Computed values

## Ba2PdGa7 [P-4m2]
r2SCAN meta-GGA results
number of electrons in occupied 4p states per Ga atom: 2.3
band center ε_4p − E_F of occupied Ga states: -3.11 eV